Calculated properties

Crystal	Symmetry	Theory	Remark	Electronic density of states near the Fermi level (within about 0.4 eV) [states/eV per atom]
Ba3Nb4O12	Im-3m	HISS	doubtful	0.147